- TiRh2Al3 (Pm, No. 6): DFT-PBEsol energy of formation -0.64 eV per atom